At the r²SCAN+rVV10 level, tetrakis(dimethylamido)zirconium adsorbed on a full inhibitor layer of bis(dimethylamino)dimethylsilane (bound by SiMe2(NMe2)2 → SiC4H12N* + C2H6N*; 1.3 per nm²) on bare tungsten(110) (1.48 nm² supercell) (remark: not checked against measurements) shows a molecular ΔE_ads (negative for binding) of -0.80 eV.
At the RPBE at r²SCAN's lattice level, the zinc–fluorine complex (Zn_Si–F_i) in diamond cubic silicon in Fd-3m (charge 0, Cs symmetry, local vibrational mode: the only one, mainly a stretch of Si-F) shows a harmonic frequency calculated in the 64-atom host supercell with one k-point of 707 1/cm.